Calculated properties

ScInN$_{2}$ (R$\bar{3}$m), +3% equibiaxial strain in (10$\bar{1}$0) | PBEsol | mean in-plane stress, positive in tension 10.20 GPa